We ran r2SCAN with HSE06 band edges on interstitial Mn in HfSiO4 (I41/amd) (with the pure elements as reservoirs) (remark: a lower state may be missing; not checked against measurements) and found that its formation energy with the Fermi level at midgap is 3.07 eV and its most stable charge state with the Fermi level at midgap is 2 e. When the reaction O(surface) + 2 HF(g) → 2 F(surface) + H2O(g) on surface obtained from bare rutile SnO2(110) by removing 7.0 O per nm² and incorporating 2 F for every O lost (1.29 nm² surface cell) is calculated with HSE06//r2SCAN+rVV10 (remark: not checked against measurements; a rebuilt layer, which a real surface needn't reach; sensitive to the slab's thickness), the cumulative average reaction energy up to this coverage, starting from zero is -1.12 eV and the incremental reaction energy, averaged from 4.7 per nm² up to this coverage is -0.26 eV. We ran HSE06+D3(BJ) on an S vacancy near the interface of amorphous SiO2 on monolayer MoS2 (1.5 Å into the monolayer MoS2 from interface 1, at a site bonded to 3 Mo, Fermi level at the VBM of monolayer MoS2, against orthorhombic S8) (remark: one site in one model; a nearby site is lower; a lower state of another sort isn't counted; includes a wider rearrangement of the stack; not converged with the cell's size; not checked against measurements) and found that its formation energy of the defect with charge q = -2 is 7.03 eV. When chlorine-doped rutile GeO2 (P42/mnm), 2.08% O-site substitution, 1.5×10²¹ cm⁻³ (neutral dopants on a regular lattice, r2SCAN cell of the dopant-free crystal, SOC off) is calculated with HSE06 on r2SCAN geometries (remark: not checked against measurements), the cell volume times rms matrix element of the dopant potential between conduction states separated by 0.73 Å⁻¹ and lying 1.54 eV from the band edge is 77 eV Å³. When a carbon–lanthanum defect pair (C_O–La_Zr) in monoclinic ZrO2 (lowest-energy structure taken separately for each charge) is calculated with DFT-HSE06 (remark: not checked against measurements), the (0/-) acceptor level above the valence band is 3.28 eV, the pressure coefficient of the (0/-1) charge transition level with respect to the valence band edge is -13 meV/GPa and the pressure derivative of the (0/-1) level depth below the conduction-band minimum is 9 meV/GPa. We ran DFT-r2SCAN on Gd-doped tetragonal (P42/nmc) Hf0.75Zr0.25O2 with Gd on 12.5% of cation sites and compensating vacancies on 3.12% of O sites (σ = 0, single SQS configuration, Hf21Zr7Gd4O62) (remark: the same calculation in r2SCAN+rVV10 missed its lab check; the tetragonal cell is distorted, and is tetragonal only on average; the cell is held, and may deform if free; linear only in small fields; nearer to cubic than to tetragonal) and found that its mean static k value at fixed strain is 28.3, its ε_min^S (static, smallest principal value) is 25.4, its middle principal static relative permittivity at fixed strain is 28.4 and its largest principal static relative permittivity ε^S is 31.3. When strontium interstitial in hydrogenated silicon nitride glass (SiN:H), 20 at.% hydrogen (charge state 0, averaged over cells) is calculated with DD-PBE0 on r2SCAN geometries (remark: not checked against measurements; the glass is a bond-switching model; a lower path may be missing; the guest binds to a flaw of the glass in some cells), the migration barrier over 10 Å from the lowest-energy site is 3.22 eV. When an F atom (bonded to Mo, and to La of the surface; accepting 2 H bonds from O) of intact adsorbed MoF6 on hydroxylated hexagonal La2O3(0001), with 10.0 OH per nm² (coverage 0.83 per nm²) is calculated with PBEsol ΔSCF on r2SCAN+rVV10 geometries (remark: its lab check passed, but had no case like this; one of several forms of this termination; the surface is metastable, as it has a lower form; a bond of the surface opens; a little less sure, as it converged slowly), the F 1s core ionization energy (relative to the vacuum level of the surface with no adsorbate, calibrated using one experimental peak) is 688.32 eV. When one impact of a neutral 25 eV Ar atom on initially bare monoclinic HfO2(-111), after adding 10.7 HF per nm² (vertical incidence, aimed 0.1 Å from the highest Hf, line passing 1.08 Å from an F at z = +1.5 Å and 1.79 Å from an F at z = +0.9 Å (z up from the top), slab 0 K) is calculated with DFT-r2SCAN (remark: not checked against measurements; a longer run might end differently; one trajectory, not a mean), the total-energy difference, final state (relaxed slab, departed species at rest) minus initial state (undisturbed slab, free projectile) is 2.67 eV. We ran r2SCAN-D4/SMD//B3LYP-D4 on the aqueous cleavage of the Sc-N bond of Sc(OH)F(H2O)-NHSc(OH)2(H2O) (a cluster model of ScN) by water (3 further explicit waters, in pure water, hydrolysis) (remark: this method missed its lab check; the metal has fewer neighbors than in many solids, so may react far more easily than its film; the metal may hold too few waters; ωB97M-V's barriers on metals are below measured ones; forms with a further bridge, which can be much lower, were left out) and found that its Gibbs free energy barrier at 25 °C (largest rise from the reactants or any preceding minimum) is 41.3 kJ/mol and its per-bond log10 TST rate (rate in s⁻¹) in water alone at T = 25 °C is 5.6. We ran DFT-r2SCAN on an H atom (neighbours Ga at 1.60 Å (which has 3 O), In at 2.12 Å (5 O); nearest O at 2.51 and 2.75 Å) at an O vacancy holding one H (charge -1; as H on metal; the missing O was bonded to 1 In, 1 Ga and 1 Zn; nearest metals Ga at 1.7 Å, In at 2.0 Å, Zn at 2.2 Å, Ga at 3.2 Å and Ga at 3.7 Å) in amorphous In-Ga-Zn oxide (In:Ga:Zn = 1:4:1) (remark: such values missed their lab check, which had only other elements; a learned potential made the glass; metals trap two of the electrons, and in HSE06 such forms are almost never as stable as charge +1) and found that its ²H NMR quadrupolar coupling parameter C_Q is 0.077 MHz and its electric-field-gradient (EFG) asymmetry η is 0.11. When the reaction 7 CoSi(s) + Co(iPr-amd)2(g) → 4 Co2Si(s) + Si3N4(s) + 15/2 C(s) + 17/2 CH4(g) (iPr-amd: N,N'-diisopropylacetamidinate) is calculated with RPBE//rev-vdW-DF2 (remark: this method missed its lab check, putting depositions too far uphill), the ZPE-uncorrected reaction energy (electronic energies only) is -8.80 eV, the thermodynamic driving force as ΔG of reaction at 200 °C, each gas at 1 bar is -13.91 eV, the thermodynamic driving force as ΔG of reaction at 300 °C, each gas at 1 bar is -14.82 eV and the thermodynamic driving force as ΔG of reaction at 400 °C, each gas at 1 bar is -15.71 eV. We ran RPBE ΔSCF on r2SCAN+rVV10 geometries on an N atom (in C6H18HfN3; bonded to 2 C and Hf) of the adsorbed product of the step Hf(NMe2)4 → Hf(NMe2)3* + NMe2* on bare Ta(110) surface (0.81 nm⁻² coverage) (remark: its lab check passed, but had no case like this; the product may have lower forms; the hole is probably overscreened in this small cell; a charge-transfer final state, so the main line may lie higher) and found that its BE(N 1s) relative to the Fermi edge with single-line experimental calibration is 398.21 eV. We ran binary-encounter-Bethe (BEB) theory on G0W0 levels//ωB97X-D3(BJ) on gaseous GeMe3(OPh) (name: trimethyl(phenoxy)germane) (remark: not checked against measurements) and found that its total electron impact ionisation cross-section at 10 eV is 0.470 Å², its total electron impact ionisation cross-section at 12 eV is 1.60 Å², its total electron impact ionisation cross-section at 15 eV is 4.44 Å², its total electron impact ionisation cross-section at 20 eV is 10.9 Å², its total electron impact ionisation cross-section at 30 eV is 20.1 Å² and its total electron impact ionisation cross-section at 50 eV is 27.5 Å². When a C atom (bonded to 3 H and N; one of 8 alike) of intact adsorbed Zr(NMe2)4 on clean (010)-oriented NiSi surface (Pnma convention, b shorter than a and c) (0.44 nm⁻² coverage) is calculated with r2SCAN on r2SCAN+rVV10 geometries (remark: the thin slab distorts; the surface is metastable, as it has a lower form; partly dissociated, with a bond stretched by over 18%; a charge-transfer final state, so the main line may lie higher), the atoms-in-molecules (AIM) charge on C with the core vacancy present and its charge counted is -0.77 e and the increase in the adsorbate's Bader electron population with the core hole (an overestimate of the charge transfer) is 0.51. We ran DFT-r2SCAN on an O atom (bonded to 4 Zn; 3.79 Å from the defect) at interstitial H (charge -1; as a hydroxyl; nearest metals Zn at 2.3 Å, Zn at 2.5 Å, Zn at 2.8 Å, Zn at 3.0 Å and Zn at 3.4 Å) in amorphous oxide of Ga and Zn in the atomic ratio 1:5 (remark: not checked against measurements; a learned potential made the glass; metals trap two of the electrons, and in HSE06 such forms are almost never as stable as charge +1; includes a lasting rearrangement of the glass; without the cell's charged background, about 0.2 eV higher per unit of positive charge; with the core hole its sign may differ) and found that its O 1s BE shift (initial state only) vs. mean O BE of the defect-free film is -0.25 eV and its initial-state chemical shift of the O 1s XPS binding energy from the same atom's defect-free value is -0.15 eV. We ran rev-vdW-DF2//r2SCAN+rVV10 on the etch step *Ga + *AsH + HCl(g) + H2O(g) → *Ga-Cl + *AsH-H + H2O(g) (HCl splitting its H-Cl bond over Ga and AsH, with H2O as the proton's relay) on (2×2) GaAs(100) capped by As dimers, one H per dimer (1.28 nm² surface cell) (remark: not checked against measurements) and found that its co-adsorption energy of both molecules before reaction (negative if bound) is -0.67 eV, its ΔEr from isolated reactants to desorbed products is -0.70 eV, its energy change from the separated reactants to the products as adsorbed, desorption not included is -1.00 eV and its desorption energy of the volatile product is 0.30 eV. We ran harmonic transition-state theory on optB88-vdW//rev-vdW-DF2 on H2O* → OH* + H* on Al/Cu-terminated η2-CuAl(001) (axes b < c < a) (remark: the same calculation in rev-vdW-DF2 missed its lab check on barriers) and found that its log10(kf/s⁻¹) at 200 °C is 10.7, its log10(kf/s⁻¹) at 300 °C is 11.1, its log10(kf/s⁻¹) at 400 °C is 11.3, its common logarithm of the rate constant of the back reaction in s⁻¹ per site, at 300 °C and unit coverages is 1.1 and its log10 γ at 300 °C, γ = reaction probability per gas-surface collision is 0.0. We ran harmonic transition-state theory on rev-vdW-DF2 on the reaction H2* → 2 H* on Al/Co-terminated CoAl(110) precovered with 14.3 Al per nm² (surface cell area 0.91 nm²) (remark: this method missed its lab check on clean surfaces' barriers; an adsorbed state may be short-lived) and found that its log10(kf/s⁻¹) at 200 °C is 3.8, its log10(kf/s⁻¹) at 300 °C is 4.8 and its log10(kf/s⁻¹) at 400 °C is 5.6. We ran r2SCAN+rVV10 on wurtzite AlN with Ga on 8.33% of the cation sites and Gd on 8.33% of the cation sites (stress-free, one quasi-random Al40Ga4Gd4N48 cell, uniform polarization reversal through the layered hexagonal structure) (remark: this method missed its lab check; real films switch at far lower fields) and found that its intrinsic coercive field from the maximum slope of the switching path, forward is 32.2 MV/cm and its intrinsic Ec from the steepest slope of the path (backward) is 32.1 MV/cm. When the surface reaction Si2Cl6(ads) → 2 SiCl3(ads) on Si-terminated NbSi2(10-12) with 6.5 CH3 per nm² coadsorbed (surface cell area 1.53 nm²) is calculated with rev-vdW-DF2 (remark: this method missed its lab check on clean surfaces' barriers; the surface itself rearranges; the layer rearranges into a higher form than its reference, and a lower one may exist; may include a further rebuilding of the surface; further bonds break past the saddle), the transition-state energy relative to the adsorbed reactant is 1.76 eV. When a Ga atom (neighbours O at 1.83, 1.84 and 1.90 Å; H at 1.65 Å; nearest metal Ga at 3.04 Å; 1.65 Å from the defect) at an O vacancy holding one H (charge 0; as H on metal; the missing O was bonded to 1 Ga and 3 Zn; nearest metals Zn at 1.7 Å, Zn at 2.0 Å, Zn at 2.1 Å, Ga at 2.2 Å and Zn at 3.3 Å) in amorphous oxide of Ga and Zn in the atomic ratio 1:2 is calculated with HSE06 on r2SCAN geometries (remark: a learned potential made the glass; this form is never the stable one in HSE06), the atomic s spin population ρs in the PAW sphere is 0.031 electrons, the α minus β p-electron population in the atom's PAW sphere is 0.045 electrons and the d component of the site-projected spin magnetisation (PAW sphere) is 0.008 electrons. When inward diffusion of H at the Mo(111) surface (the most weakly bound atom of an adsorbed layer of 15.5 H atoms/nm² (8 per cell), with the others left on the surface, from its most stable site on the surface to that up to 2.15 Å deep) is calculated with r2SCAN+rVV10 on rescaled rev-vdW-DF2 geometries (remark: not checked against measurements; a lower route may have been missed), the overall electronic energy barrier (w/o ZPVE) is 0.93 eV. When the band of the torsion of OH bonded to Si (mixed with the bend of SeH bonded to Hf; one mode per cell) at the reacting site after the step O-HfCl3* + H2Se → O-HfCl2(SeH)* + HCl (earlier: HfCl4 binds at O-H and loses Cl as HCl) on α-cristobalite SiO2(101) with 4.9 single silanols per nm² (1.6 nm² cell) is calculated with rev-vdW-DF2 (remark: not checked against measurements; the product may have lower forms; less sure, as it couples to atoms that were held), the IR intensity per cell with the field normal to the surface is 1.0 km/mol.